Computed values

Compound & Space group & System & measured & Theory & Remark & Result \\
\hline
Ta & Im-3m & (001) surface, 6.6 Å film & Ta (Im-3m): mean surface energy 2.5 J/m² (solid at melting point) & DFT-PBEsol & - & γ$_{surf}$ 3.03 J/m2 \\
rhombohedral Se1 Te1 W1 & R3m, no. 160 & nanosheet, layer count 3 & - & PBE0@PBE & doubtful: the step to a band edge, which was taken from another method's bands, may not hold here & EA 4.57 eV \\
monoclinic Al3 As5 Ga2 & Cm, no. 8 & (11$\bar{2}$0) facet, 4.0 Å thin film & - & DFT-PBEsol & - & γ$_{surf}$ 0.63 J/m2 \\
orthorhombic Ni2 Si1 & Pnma, no. 62 & - & - & DFT-PBE & - & density of states N(E) averaged over approximately E$_{F}$ ± 0.4 eV 0.421 states/eV per atom \\
monoclinic Ge2 S1 Sn1 Te2 & Cm, no. 8 & - & - & DFT-PBE & doubtful & hole conductivity effective mass (directional harmonic mean) 0.168 m_e \\
orthorhombic S8 Ti3 Zr1 & Cmmm, no. 65 & - & - & DFT-PBEsol & - & mean atomic volume 19.9 Å³ per atom \\
orthorhombic C1 Ge3 Si3 Sn1 & Pmm2, no. 25 & neutral tin on the silicon site (SnSi) (next to 2 C), calculated in a cell of 32 atoms & - & DFT (r2SCAN) & - & maximum change in position of a host atom 0.299 Å \\
Fe2Co3 & I4/mmm & neutral Co vacancy (14-fold site), 25-atom cell & - & rSCAN & - & density of states N(E) averaged over approximately E$_{F}$ ± 0.4 eV 0.460 states/eV per atom; spin polarisation in the vicinity of the Fermi level -41.95 %; net spin magnetisation per cell 53.85 μ_B; maximum local spin moment 3.007 μ_B \\